Simulation summary

| Formula | Theory | Result |
|---|---|---|
| YNiBi(110) on a La2Hf2O7(110) substrate | r²SCAN+rVV10 | work of separation 0.866 J/m²; shortest distance across 1.95 Å; interface dipole 1.68 eV |
| P42/mnm IrO2(110) on P4/mmm MnGa(001) | r²SCAN+rVV10 | work of separation 3.85 J/m²; shortest distance across 1.86 Å |